Computed values

When Cs2NaMnH6 [P-3m1] (+1.5% biaxial strain in the (0001) plane) is calculated with PBEsol, the net magnetic moment μ is 0.20 Bohr magnetons per atom. We ran r²SCAN on VLuO3 perovskite (at 15 GPa) and found that its net magnetic moment μ is 0.40 Bohr magnetons per atom. When Mn3Co4Al [Fmmm] is calculated with BEEF-vdW, the net magnetic moment μ is 1.50 Bohr magnetons per atom. When Fe2Ba2OSe2Br2 [I4/mmm, no. 139] is calculated with LDA, the net magnetic moment μ is 0.87 Bohr magnetons per atom. When Mn2CoNi4 [Imm2] is calculated with HSE06, the net magnetic moment μ is 1.76 Bohr magnetons per atom. We ran r²SCAN on InCr4Te8 [F-43m, no. 216] (spins parallel) and found that its net magnetic moment μ is 0.87 Bohr magnetons per atom. When CoFePd2 [Imm2, no. 44] is calculated with HSE03, the net magnetic moment μ is 1.53 Bohr magnetons per atom. When Cs2RuI6 [Fm-3m] is calculated with PBEsol (remark: doubtful: the smearing may have much effect on the result), the net magnetic moment μ is 0.22 Bohr magnetons per atom. We ran r²SCAN on MnPtNiGa [F-43m] (at 12 GPa) and found that its net magnetic moment μ is 1.11 Bohr magnetons per atom. We ran HSE06+D3(BJ) on C6H15Cl3CuN2O [Pna21, no. 33] (at 0.5 GPa) and found that its net magnetic moment μ is 0.04 Bohr magnetons per atom. We ran HSE06 on DyHgPb [F-43m] (remark: doubtful: the cells may be in different spin or electronic states, so their differences needn't come from the stated change) and found that its net magnetic moment μ is 1.39 Bohr magnetons per atom. We ran HSE06 on Ni7V [P-6m2, no. 187] (on the lattice of HfNi7) and found that its net magnetic moment μ is 0.77 Bohr magnetons per atom. We ran rVV10 on C4H12Br4CuN2 [C2/c, no. 15] (at 12 GPa) and found that its net magnetic moment μ is 0.04 Bohr magnetons per atom. When Gd2BiO2 [I4/mmm] is calculated with HSE06, the net magnetic moment μ is 2.76 Bohr magnetons per atom. When VZrBaSrO6 [F-43m, no. 216] is calculated with r²SCAN, the net magnetic moment μ is 0.10 Bohr magnetons per atom. We ran PBEsol on ScMnPt2 [P4/mmm] (-3.6% biaxial strain in the (001) plane, other dimensions held) and found that its net magnetic moment μ is 0.95 Bohr magnetons per atom. We ran PBEsol on Al6Co6Ti [Immm, no. 71] (-1% biaxial strain in the (001) plane) and found that its net magnetic moment μ is 0.18 Bohr magnetons per atom. When Mn6S4SeTe [Cm, no. 8] (on the lattice of Cd6S4SeTe) is calculated with r²SCAN, the net magnetic moment μ is 2.50 Bohr magnetons per atom. When KMoOsO6 [P312] is calculated with LDA, the net magnetic moment μ is 0.17 Bohr magnetons per atom. We ran LDA on Heusler Co2FeGe [Fm-3m, no. 225] and found that its net magnetic moment μ is 1.28 Bohr magnetons per atom. Measurements on it find a saturation moment per atom of 1.39 μB (at 4.2 or 5 K). When Nb2MoNi [Fm-3m] (on the lattice of Nb2MoRu) is calculated with PBEsol, the net magnetic moment μ is 0.00 Bohr magnetons per atom. We ran PBEsol on CoZnO2 [Pmmm, no. 47] and found that its net magnetic moment μ is 0.00 Bohr magnetons per atom. When PdCo4Fe3 [Pm, no. 6] (+1.5% biaxial strain in the (001) plane, other dimensions held) is calculated with PBEsol, the net magnetic moment μ is 1.89 Bohr magnetons per atom. We ran HSE06 on Cr2TiS6 [C2/m, no. 12] (+1.5% uniaxial strain along [010], other dimensions held) and found that its net magnetic moment μ is 0.50 Bohr magnetons per atom.